{"compound": "Pd at the Σ7 (321)[-111] symmetric tilt grain boundary in fcc Cu", "system": "one solute atom per 0.96 nm²", "method": "r²SCAN", "remark": "only its sign was checked against measurements", "Δ(2γ_int) per solute atom in the Rice-Wang model, solute at its most stable site on either fracture surface (negative = embrittling) [eV]": 0.18, "Δ(2γ_int), solute at its most stable site on either fracture surface [J/m2]": 0.03}
{"compound": "W substituting for Al at the coincidence interface of Al₃Sc(111) with N-terminated wurtzite AlN(0001̄)", "system": "one solute per 1.16 nm² of interface, lattice-matched at 4:13 surface cells with a 13.9° twist, mismatch strain of 3.2% and 3.2% taken up by AlN", "method": "PBEsol", "remark": "the same calculation in r2SCAN missed its lab check; an idealized interface, with no sites tried inside the AlN; the conductor would break within itself first; the fracture surfaces are metastable", "ΔW_sep per solute atom (Rice-Wang), solute on the Al₃Sc fracture surface, negative for embrittlement [eV]": 0.78}
{"compound": "Ta at the Ru(0001)/N-terminated wurtzite AlN(0001̄) coincidence interface", "system": "one solute per 0.76 nm² of interface, lattice-matched at 4:3 surface cells with a 30° twist, mismatch strain of 0.5% and 0.5% taken up by AlN", "method": "r²SCAN", "remark": "this method missed its lab check; an idealized interface, with no sites tried inside the AlN; includes a transfer of charge that parted faces wouldn't have", "ΔW_sep per solute atom (Rice-Wang), solute on the AlN fracture surface, negative for embrittlement [eV]": -1.31, "segregation-induced change in W_sep per unit area (solute staying on the AlN fracture surface) [J/m2]": -0.28}
{"compound": "Co at the Mo(110)/TiN(111) coincidence interface with N-terminated TiN", "system": "one solute per 0.98 nm² of interface, lattice-matched at 14:13 surface cells with a 0.8° twist, mismatch strain of 0.2% and -2.7% taken up by TiN", "method": "RPBE", "remark": "the same calculation in r2SCAN missed its lab check; an idealized interface, with no sites tried inside the TiN; the fracture surfaces are metastable", "ΔW_sep per solute atom (Rice-Wang), solute on the TiN fracture surface, negative for embrittlement [eV]": -0.85}
{"compound": "Ag at the coincidence interface of Rh(111) with Si-terminated 3C-SiC(111)", "system": "one solute atom per 0.75 nm², matched at 4:3 surface cells, rotated by 30°, SiC strained by 0.7% and 0.7%", "method": "RPBE", "remark": "the same calculation in r2SCAN missed its lab check; an idealized interface, with no sites tried inside the SiC; the conductor would break within itself first; includes a transfer of charge that parted faces wouldn't have", "ΔW_sep per solute atom (Rice-Wang), solute on the SiC fracture surface, negative for embrittlement [eV]": -1.00}
{"compound": "Sn on the Al site at the CSL interface between Al-terminated θ-CuAl₂(001) and TiN(001)", "system": "one solute per 0.72 nm² of interface, lattice-matched at 1:4 surface cells with a 0° twist, mismatch strain of 0.3% and 0.3% taken up by TiN", "method": "PBEsol", "remark": "the same calculation in r2SCAN missed its lab check; an idealized interface, with no sites tried inside the TiN", "ΔW_sep per solute atom (Rice-Wang), solute on the CuAl₂ fracture surface, negative for embrittlement [eV]": -1.11}
{"compound": "H at the coincidence interface between Mo(110) and bilayer graphene", "system": "a single solute atom per 1.12 nm², 16:22 in-plane cell ratio, misoriented by 6.2°, graphene strained -0.1%/-2.6%", "method": "rev-vdW-DF2", "remark": "the same calculation in r2SCAN missed its lab check; an idealized interface, with no sites tried inside the graphene", "Δ(2γ_int) per solute atom in the Rice-Wang model, solute on the Mo fracture surface (negative = embrittling) [eV]": -0.34}
{"compound": "Al substituting for Ti at the (101) twin boundary in C54 TiSi2", "system": "one solute atom per 0.80 nm², with a the shortest axis and c the longest", "method": "PBEsol", "remark": "not checked against measurements", "Δ(2γ_int) per solute atom in the Rice-Wang model, solute at its most stable site on either fracture surface (negative = embrittling) [eV]": -1.50}
{"compound": "Ta on a Ni site at the Σ9 (221)[11̄0] symmetric tilt grain boundary of CsCl-structured NiAl", "system": "areal solute density 1/0.74 nm⁻²", "method": "RPBE", "remark": "not checked against measurements; may depend strongly on the coverage; the cut leaves faces that lie above the crystal's plain ones", "Δ(2γ_int) per solute atom in the Rice-Wang model, solute at its most stable site on either fracture surface (negative = embrittling) [eV]": -0.60}
{"compound": "H at the Σ5 (310)[001] symmetric tilt grain boundary in fcc Au", "system": "one solute atom per 0.54 nm²", "method": "PBEsol", "remark": "only its sign in r2SCAN was checked against measurements", "Δ(2γ_int) per solute atom in the Rice-Wang model, solute at its most stable site on either fracture surface (negative = embrittling) [eV]": -0.52}
{"compound": "Sb substituting for Si at the coincidence interface of tetragonal MoSi₂(110) with bilayer graphene", "system": "a single solute atom per 0.71 nm², 4:13 in-plane cell ratio, misoriented by 13.9°, graphene strained 2.1%/1.8%", "method": "RPBE+D4", "remark": "the same calculation in r2SCAN missed its lab check; an idealized interface, with no sites tried inside the graphene", "ΔW_sep per solute atom (Rice-Wang), solute on the MoSi₂ fracture surface, negative for embrittlement [eV]": -0.61}
{"compound": "B at the coincidence interface of Ir(111) with N-terminated WC-type TaN(0001)", "system": "one solute atom per 1.02 nm², matched at 16:13 surface cells, rotated by 13.9°, TaN strained by 2.7% and 2.7%", "method": "RPBE", "remark": "the same calculation in r2SCAN missed its lab check; an idealized interface, with no sites tried inside the TaN; the fracture surfaces are metastable", "Δ(2γ_int) per solute atom in the Rice-Wang model, solute on the Ir fracture surface (negative = embrittling) [eV]": -0.12}
{"compound": "Ir at the coincidence interface of Cu(111) with Ru(0001)", "system": "one solute atom per 0.72 nm², matched at 13:12 surface cells, rotated by 16.1°, Ru strained by -2.7% and -2.7%", "method": "RPBE", "remark": "the same calculation in r2SCAN missed its lab check; an idealized interface, with no sites tried inside the Ru; the conductor would break within itself first", "Δ(2γ_int) per solute atom in the Rice-Wang model, solute on the Ru fracture surface (negative = embrittling) [eV]": 1.13}
{"compound": "F in an interstitial site of the (112) symmetric tilt grain boundary about [11̄0] in C11b WSi₂", "system": "areal solute density 1/0.82 nm⁻²", "method": "RPBE", "remark": "not checked against measurements; on the faces it's nearly two separate defects", "ΔW_sep per solute atom (Rice-Wang), as-cleaved solute site, negative for embrittlement [eV]": -3.34}
{"compound": "Ti on the Ni site at the Σ11 (113)[11̄0] symmetric tilt grain boundary in fluorite NiSi₂", "system": "areal solute density 1/0.72 nm⁻²", "method": "r²SCAN", "remark": "not checked against measurements; the cut leaves faces that lie above the crystal's plain ones", "ΔW_sep per solute atom (Rice-Wang), as-cleaved solute site, negative for embrittlement [eV]": -0.18, "ΔW_sep (solute at its as-cleaved surface site) [J/m2]": -0.04, "free-surface segregation energy from its most stable form, off the lattice sites beside an empty Ni site, in bulk NiSi2 (negative if bound) (solute left where the cleavage finds it) [eV]": -1.14}
{"compound": "Ag at the Ir(111)/β-Si₃N₄(0001) coincidence interface", "system": "one solute per 1.60 nm² of interface, lattice-matched at 25:3 surface cells with a 30° twist, mismatch strain of 3.2% and 3.2% taken up by Si₃N₄", "method": "RPBE", "remark": "the same calculation in r2SCAN missed its lab check; an idealized interface, with no sites tried inside the Si3N4; the fracture surfaces are metastable; includes a transfer of charge that parted faces wouldn't have", "ΔW_sep per solute atom (Rice-Wang), solute on the Si₃N₄ fracture surface, negative for embrittlement [eV]": 0.51}
{"compound": "interstitial F at the metastable form of the coincidence interface of C54 TiSi2(001) with N-terminated wurtzite AlN(000-1)", "system": "one solute atom per 0.79 nm², matched at 4:9 surface cells, rotated by 0.1°, AlN strained by 2.5% and 1.9%, with a the shortest axis and c the longest", "method": "RPBE", "remark": "the same calculation in r2SCAN missed its lab check; an idealized interface, with no sites tried inside the AlN; the clean interface may be only metastable; a lower, rearranged form on a fracture surface isn't counted; the conductor would break within itself first; the fracture surfaces are metastable; includes a transfer of charge that parted faces wouldn't have", "ΔW_sep per solute atom (Rice-Wang), solute on the AlN fracture surface, negative for embrittlement [eV]": 1.27}
{"compound": "Sn at the Ru(0001)/TiN(111) coincidence interface with Ti-terminated TiN", "system": "one solute per 1.01 nm² of interface, lattice-matched at 16:13 surface cells with a 13.9° twist, mismatch strain of 0.3% and 0.3% taken up by TiN", "method": "RPBE", "remark": "the same calculation in r2SCAN missed its lab check; an idealized interface, with no sites tried inside the TiN; the conductor would break within itself first", "Δ(2γ_int) per solute atom in the Rice-Wang model, solute on the Ru fracture surface (negative = embrittling) [eV]": -1.58}
{"compound": "C_Si at the coincidence interface of Pnma NiSi(010) and WC-type TaN(0001) terminated by Ta", "system": "one solute per 1.42 nm² of interface, lattice-matched at 5:19 surface cells with a 7.4° twist, mismatch strain of 3.5% and -3% taken up by TaN", "method": "RPBE", "remark": "the same calculation in r2SCAN missed its lab check; an idealized interface, with no sites tried inside the TaN; the conductor would break within itself first", "ΔW_sep per solute atom (Rice-Wang), solute on the NiSi fracture surface, negative for embrittlement [eV]": 0.43}
{"compound": "carbon segregated at the Rh(111)∥TiN(001) coincidence interface", "system": "one solute per 1.00 nm² of interface, lattice-matched at 16:11 surface cells with a 4.3° twist, mismatch strain of 2.4% and -0.8% taken up by TiN", "method": "RPBE", "remark": "the same calculation in r2SCAN missed its lab check; an idealized interface, with no sites tried inside the TiN", "Δ(2γ_int) per solute atom in the Rice-Wang model, solute on the Rh fracture surface (negative = embrittling) [eV]": 0.00}
{"compound": "B at the bcc W Σ3(110) twist grain boundary", "system": "areal solute density 1/0.85 nm⁻²", "method": "r²SCAN", "remark": "only its sign was checked against measurements", "Δ(2γ_int) per solute atom in the Rice-Wang model, solute at its most stable site on either fracture surface (negative = embrittling) [eV]": -0.90, "Δ(2γ_int), solute at its most stable site on either fracture surface [J/m2]": -0.17}
{"compound": "Ru-doped Σ9 (114)[11̄0] symmetric tilt grain boundary of fcc Ir", "system": "areal solute density 1/1.25 nm⁻²", "method": "r²SCAN", "remark": "only its sign was checked against measurements; the parted cell's thin grains changed as it relaxed", "Δ(2γ_int) per solute atom in the Rice-Wang model, solute at its most stable site on either fracture surface (negative = embrittling) [eV]": -0.11, "Δ(2γ_int), solute at its most stable site on either fracture surface [J/m2]": -0.01}
{"compound": "substitutional Mo at the Al site of the Σ5 (310)[001] symmetric tilt grain boundary in CsCl-type IrAl", "system": "areal solute density 1/0.85 nm⁻²", "method": "r²SCAN", "remark": "not checked against measurements", "Δ(2γ_int) per solute atom in the Rice-Wang model, solute at its most stable site on either fracture surface (negative = embrittling) [eV]": 0.60, "Δ(2γ_int), solute at its most stable site on either fracture surface [J/m2]": 0.11, "surface segregation energy from a substitutional site in bulk IrAl, solute at its most stable site on either fracture surface (negative if bound) [eV]": -1.24}
{"compound": "chromium at the coincidence-lattice interface between Ru(0001) and the Si-terminated (111) face of cubic 3C-SiC", "system": "one solute per 0.76 nm² of interface, lattice-matched at 4:3 surface cells with a 30° twist, mismatch strain of 1.4% and 1.4% taken up by SiC", "method": "PBEsol", "remark": "the same calculation in r2SCAN missed its lab check; an idealized interface, with no sites tried inside the SiC; includes a transfer of charge that parted faces wouldn't have", "ΔW_sep per solute atom (Rice-Wang), solute on the SiC fracture surface, negative for embrittlement [eV]": 0.55}
{"compound": "P at the Mo(110)/TaN(0001) coincidence interface with N-terminated WC-type TaN", "system": "one solute per 1.05 nm² of interface, lattice-matched at 15:14 surface cells with a 0.4° twist, mismatch strain of 1.4% and -0.7% taken up by TaN", "method": "PBEsol", "remark": "the same calculation in r2SCAN missed its lab check; an idealized interface, with no sites tried inside the TaN; the fracture surfaces are metastable", "Δ(2γ_int) per solute atom in the Rice-Wang model, solute on the Mo fracture surface (negative = embrittling) [eV]": -1.55}
{"compound": "Zn at the Σ11 (113)[1-10] symmetric tilt grain boundary in fcc Al", "system": "one solute atom per 0.93 nm²", "method": "PBEsol", "remark": "only its sign in r2SCAN was checked against measurements", "Δ(2γ_int) per solute atom in the Rice-Wang model, solute at its most stable site on either fracture surface (negative = embrittling) [eV]": -0.09}
{"compound": "aluminum at the (0001)/(0001) ruthenium–titanium coincidence interface", "system": "1.01 nm² of interface per solute atom, supercell with 16:13 surface cells, rotation angle 13.9°, in-plane strains in Ti of 2.2% and 2.2%", "method": "RPBE", "remark": "the same calculation in r2SCAN missed its lab check; an idealized interface, with no sites tried inside the Ti; the conductor would break within itself first", "Δ(2γ_int) per solute atom in the Rice-Wang model, solute on the Ti fracture surface (negative = embrittling) [eV]": 1.05}
{"compound": "Zn at the Mo(110)/Ti(0001) coincidence interface", "system": "1.05 nm² of interface per solute atom, supercell with 15:14 surface cells, rotation angle 0.4°, in-plane strains in Ti of 1.4% and -0.6%", "method": "PBEsol", "remark": "the same calculation in r2SCAN missed its lab check; an idealized interface, with no sites tried inside the Ti; the partner has distorted; may depend strongly on the coverage", "Δ(2γ_int) per solute atom in the Rice-Wang model, solute on the Mo fracture surface (negative = embrittling) [eV]": 0.33}
{"compound": "As at the Σ3 (112)[1-10] symmetric tilt grain boundary in bcc Mo", "system": "one solute atom per 0.73 nm²", "method": "RPBE", "remark": "only its sign in r2SCAN was checked against measurements", "Δ(2γ_int) per solute atom in the Rice-Wang model, solute at its most stable site on either fracture surface (negative = embrittling) [eV]": -2.29}
{"compound": "Ti on the Al site at the coincidence interface between RuAl(110) and N-terminated TiN(111)", "system": "one solute per 1.64 nm² of interface, lattice-matched at 13:21 surface cells with a 11.3° twist, mismatch strain of 1.7% and -1.2% taken up by TiN", "method": "RPBE", "remark": "the same calculation in r2SCAN missed its lab check; an idealized interface, with no sites tried inside the TiN", "ΔW_sep per solute atom (Rice-Wang), solute on the TiN fracture surface, negative for embrittlement [eV]": 0.60}
{"compound": "interstitial B atom at the TiN(111)/C54-TiSi₂(001) coincidence interface with N termination on the TiN side", "system": "area per solute 1.38 nm², commensurate at 7:19 surface cells, twist angle of 4.2°, in-plane strains of -3.1% and -3.6% in TiN, lattice axes labelled a < b < c", "method": "r²SCAN", "remark": "this method missed its lab check; an idealized interface, with no sites tried inside the TiN; may depend strongly on the coverage; the host has moments that may be an artifact; the conductor would break within itself first; the fracture surfaces are metastable", "ΔW_sep per solute atom (Rice-Wang), solute on the TiN fracture surface, negative for embrittlement [eV]": -2.55, "segregation-induced change in W_sep per unit area (solute staying on the TiN fracture surface) [J/m2]": -0.30}
{"compound": "Mo in place of an interfacial Al atom in the Al₃Sc(111)/Ru(0001) coincidence cell", "system": "0.87 nm² of interface per solute atom, supercell with 3:13 surface cells, rotation angle 16.1°, in-plane strains in Ru of 2.7% and 2.7%", "method": "PBEsol", "remark": "the same calculation in r2SCAN missed its lab check; an idealized interface, with no sites tried inside the Ru; the conductor would break within itself first", "ΔW_sep per solute atom (Rice-Wang), solute on the Al₃Sc fracture surface, negative for embrittlement [eV]": 0.29}